First-principles data

C on O's site next to Si on Hf's site in HfO2 in Pca21 (charge +4, at a 4-fold site of O, C1 symmetry, atom: the defect's C, with 2 O and 1 Si as neighbours) was studied in r2SCAN meta-GGA, where its Einstein frequency along the stiffest axis (all other atoms fixed) equals 1211 cm^-1, its single-atom vibrational frequency along the axis of intermediate stiffness with all other atoms frozen equals 1167 cm^-1 and its Einstein wavenumber along the softest principal axis (all other atoms fixed) equals 595 cm^-1.